First-principles data

Sr2Ag4ZnSn3 (C222, orthorhombic), Ba_Sr defect, 1 of 6 replaced; PET-OMat-S (machine-learned potential); substitution energy -0.12 eV
Ag4TeO4S (P2_13, cubic), Pb_Ag defect (3-fold site), 1 of 16 replaced; AM05 (remark: doubtful: it includes the strain energy of another functional's geometry); substitution energy -0.35 eV
KEuSiS4 (P2_1/m, monoclinic), Al_Si defect, 1 of 4 replaced; DFT (r2SCAN) (remark: doubtful: it includes the strain energy of another functional's geometry); substitution energy -0.14 eV
CrRuIr6 (P4/mmm, tetragonal), Ag_Ru defect, 1 of 4 replaced; DFT (r2SCAN); substitution energy 1.39 eV
Sn3PtS5Se3 (Pm), Cl substituting for S (site 1 of 5), 1 in 10; DFT (LDA) (remark: doubtful: it includes the strain energy of another functional's geometry); substitution energy -0.67 eV
monoclinic lanthanum oxyorthosilicate, Fe_Si defect, 1 of 4 replaced; DFT (PBEsol); substitution energy 5.75 eV
Ca2PdAu3In2 (P3m1, trigonal), Ba_Ca defect (14-fold site), 1 of 8 replaced; hybrid DFT (HSE06); substitution energy 0.70 eV
V6FeIr (Pm-3), Co substituting for Fe, 1 in 4; r²SCAN+rVV10; substitution energy -0.38 eV
Sc2Pt4AlSi3 (P-4m2, tetragonal), Sb_Si defect (8-fold site), 1 of 12 replaced; r²SCAN+SOC; substitution energy 1.09 eV
SrInB2O6 (R-3, rhombohedral), Cd_In defect, 1 of 4 replaced; PET-OMat-S (machine-learned potential); substitution energy 2.63 eV
VRh (P4/mmm, tetragonal), Cd_Rh defect, 1 of 16 replaced; PET-OMat-S (machine-learned potential); substitution energy 1.49 eV
Ge6Si5C (Pm, monoclinic), Bi_Ge defect (site 2 of 6), 1 of 12 replaced; MACE-MPA-0 (machine-learned potential); substitution energy 1.12 eV